At the PBEsol on HSE06 geometries level, interstitial Ru in monoclinic HfO2 in P21/c (charge +2, spin 1, about Ci symmetry, nucleus: Hf with 7 O at 2.02 to 2.29 Å, 4.73 Å from the atom with the most spin, mean of 2 alike) (remark: hardly checked against measurements for such a metal; the ground state is unsure; the isotropic part lacks core polarization) shows an isotropic hyperfine coupling constant of ¹⁷⁷Hf of 4.56 MHz and a ¹⁷⁷Hf anisotropic hyperfine parameter b (A∥ = a + 2b) of 0.70 MHz.